{"formula": "Ni2AgIn2", "sg": "P3m1", "case": "(11-20) surface, 6.4 Å film", "xc": "HSEsol", "remark": "doubtful: it includes the strain energy of another functional's geometry", "surface energy [J/m²]": 1.2}
{"formula": "TiNbMo2N4", "sg": "P-6m2", "case": "(11-20) facet, d_slab = 4.3 Å", "xc": "HISS", "remark": "doubtful: it includes the strain energy of another functional's geometry", "surface energy [J/m²]": 3.0}
{"formula": "Hf2N2O", "sg": "P21/m", "case": "(010) facet, d_slab = 6.8 Å", "xc": "HSE", "surface energy [J/m²]": 1.6}
{"formula": "Zr2TiNbN4", "sg": "P-6m2", "case": "(11-20) surface, 7.6 Å film", "xc": "HSE", "remark": "doubtful: it includes the strain energy of another functional's geometry", "surface energy [J/m²]": 2.5}
{"formula": "Ir8In", "sg": "I4/mmm", "case": "(100) surface, 8.2 Å film", "xc": "GGA-PBEsol", "surface energy [J/m²]": 3.1}
{"formula": "Ti2Al3", "sg": "P4/m", "case": "(110) facet, d_slab = 17.7 Å", "xc": "r²SCAN", "surface energy [J/m²]": 2.4}
{"formula": "Cr4SnS8", "sg": "F-43m", "case": "(110) surface, 10.6 Å film", "xc": "GGA-PBEsol", "surface energy [J/m²]": 0.8}
{"formula": "La3Pd2Si2N3", "sg": "I4/mmm", "case": "(100) facet, d_slab = 7.7 Å", "xc": "GGA-PBEsol", "surface energy [J/m²]": 1.3}
{"formula": "YRu2CP", "sg": "Cmcm", "case": "(100) facet, d_slab = 5.6 Å", "xc": "r²SCAN", "surface energy [J/m²]": 2.2}
{"formula": "IrCo5", "sg": "P-62m", "case": "(10-10) facet, d_slab = 11.3 Å", "xc": "GGA-PBEsol", "surface energy [J/m²]": 2.9}
{"formula": "AuTlS2", "sg": "P4/mbm", "case": "(100) facet, d_slab = 3.7 Å", "xc": "vdW-DF3-opt2", "surface energy [J/m²]": 0.3}
{"formula": "PdPb2", "sg": "I4/mcm", "case": "(100) facet, d_slab = 13.8 Å", "xc": "rev-vdW-DF2", "remark": "doubtful: it includes the strain energy of another functional's geometry", "surface energy [J/m²]": 0.7}
{"formula": "RhPd3As8", "sg": "R-3", "case": "(0001) facet, d_slab = 10.4 Å", "xc": "r²SCAN", "remark": "doubtful: the cells may differ in a second way, such as a distortion that only some of them made, so their differences needn't come from the stated change", "surface energy [J/m²]": 1.3}
{"formula": "VSiSb", "sg": "P4/nmm", "case": "(100) surface, 5.3 Å film", "xc": "LDA", "remark": "doubtful: it includes the strain energy of another functional's geometry", "surface energy [J/m²]": 2.0}
{"formula": "Ca2VIr3", "sg": "P63/mmc", "case": "(10-10) surface, 14.2 Å film", "xc": "vdW-DF-cx", "remark": "doubtful: it includes the strain energy of another functional's geometry", "surface energy [J/m²]": 2.1}
{"formula": "Mg4Au3Cu", "sg": "R-3m", "case": "(11-20) facet, d_slab = 11.4 Å", "xc": "MACE-MPA-0 (machine-learned potential)", "surface energy [J/m²]": 0.8}
{"formula": "Ag8As", "sg": "I4/mmm", "case": "(100) facet, d_slab = 4.3 Å", "xc": "HSE", "remark": "doubtful: it includes the strain energy of another functional's geometry", "surface energy [J/m²]": 0.9}
{"formula": "CoNiSi2", "sg": "Pmc21", "case": "(010) facet, d_slab = 17.3 Å", "xc": "r²SCAN+rVV10", "remark": "doubtful: it includes the strain energy of another functional's geometry", "surface energy [J/m²]": 3.5}
{"formula": "BaCu2HfSe4", "sg": "I222", "case": "(001) facet, d_slab = 8.5 Å", "xc": "GGA-PBEsol", "surface energy [J/m²]": 0.2}
{"formula": "HfPt3Pd4", "sg": "Immm", "case": "(010) surface, 4.0 Å film", "xc": "GGA-PBEsol", "surface energy [J/m²]": 2.2}
{"formula": "brannerite-type UTi2O6", "case": "(110) facet, d_slab = 3.4 Å", "xc": "HISS", "remark": "doubtful: it includes the strain energy of another functional's geometry", "surface energy [J/m²]": 0.8}
{"formula": "Ti6Ga2C", "sg": "Fm-3m", "case": "(111) facet, d_slab = 4.7 Å", "xc": "PBEsol+SOC", "surface energy [J/m²]": 2.0}
{"formula": "Y5Bi4Se", "sg": "I4/m", "case": "(110) facet, d_slab = 20.6 Å", "xc": "r²SCAN+SOC", "remark": "doubtful: it includes the strain energy of another functional's geometry", "surface energy [J/m²]": 0.8}
{"formula": "CaCu2Si", "sg": "P63/mmc", "case": "(10-10) facet, d_slab = 7.0 Å", "xc": "GGA-PBEsol", "surface energy [J/m²]": 1.5}
{"formula": "YNiSiN", "sg": "P4/nmm", "case": "(100) facet, d_slab = 9.0 Å", "xc": "r²SCAN+rVV10", "surface energy [J/m²]": 2.1}
{"formula": "Sb3Te2", "sg": "R-3m", "case": "(10-11) facet, d_slab = 10.9 Å", "xc": "r²SCAN", "surface energy [J/m²]": 0.3}
{"formula": "La2NiGa6", "sg": "Fm-3m", "case": "(311) facet, d_slab = 10.6 Å", "xc": "LDA", "remark": "doubtful: it includes the strain energy of another functional's geometry", "surface energy [J/m²]": 1.2}
{"formula": "Ba2YO3F", "sg": "P4/nmm", "case": "(100) facet, d_slab = 8.7 Å", "xc": "BLYP", "surface energy [J/m²]": 0.6}
{"formula": "NbCrSi", "sg": "P-62m", "case": "(10-10) facet, d_slab = 11.4 Å", "xc": "r²SCAN", "remark": "doubtful", "surface energy [J/m²]": 2.6}
{"formula": "RhCo", "sg": "P4/mmm", "case": "(101) facet, d_slab = 10.5 Å", "xc": "HISS", "remark": "doubtful: it includes the strain energy of another functional's geometry", "surface energy [J/m²]": 1.7}
{"formula": "Ba4SbBr5", "sg": "C2/m", "case": "(110) facet, d_slab = 19.0 Å", "xc": "GGA-PBEsol", "surface energy [J/m²]": 0.3}
{"formula": "SrGaSi", "sg": "P-6m2", "case": "(11-20) facet, d_slab = 22.9 Å", "xc": "HSE12s", "remark": "doubtful: it includes the strain energy of another functional's geometry", "surface energy [J/m²]": 0.8}